BrSbSr2 (space group R-3m) was studied in r²SCAN, where its lattice constant a equals 4.806 Å, its lattice constant c equals 22.27 Å, its density equals 4.215 g/cm³ and its mean distance to the nearest neighbour equals 3.293 Å.

Cu2Ga3La (space group P6/mmm) was studied in HSE, where its formation energy equals -0.50 eV/atom.